DFT results

formula & symmetry & case & theory & remark & net spin moment [μB per atom] \\
\hline
Pd6NiBi & No. 123 & +2% uniaxial strain along [001], other dimensions held & MS-B86bl & - & 0.26 \\
Mn4Pt2CuAg & No. 21 & +3% biaxial strain in the (001) plane & DFT (r2SCAN) & doubtful: the result may have an error that comes from the set-up or the analysis & 0.00 \\
CsYMnCl6 & No. 149 & - & DD-r2SCANH & - & 0.56 \\
PuZn2 & No. 227 & - & HSE12 & - & 1.87 \\
SrFeAlSe4 & No. 125 & - & DFT (r2SCAN) & - & 0.71 \\
CaFeSb2O6 & No. 146 & on the lattice of CaFeBi2O6 & OFR2 & - & 0.40 \\
CaMn2O3 & No. 65 & - & hybrid DFT (HSE06) & - & 1.52 \\
Cr4AgHgSe8 & No. 216 & spins up-up-down-down & DFT (LDA) & - & 0.00 \\
karelianite (vanadium trioxide) & - & +3.38% shear strain between [0001] and [11-20] & DFT (r2SCAN) & - & 0.80 \\
UAu2 & No. 65 & - & DFT (r2SCAN) & - & 0.00 \\
Mn4Co8Sn3Si & No. 166 & - & DFT (r2SCAN) & - & 1.27 \\
Ni2SbPO8 & No. 44 & - & DFT (PBEsol) & - & 0.17 \\
CrIr3 & No. 221 & +1.5% shear strain between [110] and [001] & OFR2 & - & 0.31 \\
Lu2CoCuO6 & No. 148 & on the lattice of La2CoCuO6 & hybrid DFT (HSE06) & - & 0.20 \\
SrCoGaO6 & No. 163 & - & WC & - & 0.44 \\
Pu2SOF2 & No. 115 & - & LDA+U & - & 1.67 \\
VPtS4 & Cm & spins up-up-down & TASK & - & 0.06 \\
Ba2MnZnO2SeS & No. 156 & spins ferromagnetic & mTASK & - & 0.62 \\
CrFe5Si2 & No. 139 & on the lattice of CrFe5Al2 & DFT (r2SCAN) & doubtful: the cell isn't fully relaxed & 1.61 \\
HgFeRh4Al2 & No. 123 & - & hybrid DFT (HSE06) & - & 0.59 \\
LiMnSbO & No. 51 & on the lattice of LiMnAsO & hybrid DFT (HSE06) & - & 0.00 \\
BaSrRu2O6 & Imm2 & - & DFT (PBEsol) & - & 0.33 \\
Rb2AgCrI6 & No. 164 & spins alternating (10-11) planes & hybrid DFT (HSE06) & - & 0.00 \\
PbMoF6 & No. 225 & - & DFT (LDA) & - & 0.25 \\
Na2CoF2Cl2 & No. 12 & spins parallel & hybrid DFT (HSE06) & - & 0.43 \\
MnIrCoGe & No. 216 & - & DFT (PBEsol) & - & 1.25 \\
Am4AsP3 & No. 221 & - & DFT (PBEsol) & - & 3.00 \\
LiOsP2O6 & R3m & - & hybrid DFT (HSE06) & - & 0.30 \\
Sr3ZrTiRuO9 & Amm2 & - & DFT (r2SCAN) & - & 0.13 \\
L12 CrPd3 & - & +1.6% biaxial strain in the (001) plane & WC & - & 0.00 \\
Cu3P2O8 & P-1 & - & DFT (LDA) & not the ground state & 0.13 \\
MnNi7 & No. 187 & - & DFT (PBEsol) & - & 0.92 \\